First-principles data

## Cs5U2S4ICl8 in Immm, neutral I vacancy, I-rich
r2SCAN+rVV10 results
E_f (unrelaxed): 2.45 eV